Calculations on ordered AgIn₀.₅Ga₀.₅O₂ (space group C2/m) with ensemble Monte Carlo (on r²SCAN's valleys corrected by HSE06) yield an average electron velocity over the first 50 nm at 300 kV/cm of 3.09 10⁷ cm/s and an electron drift velocity at 300 kV/cm of 1.84 10⁷ cm/s.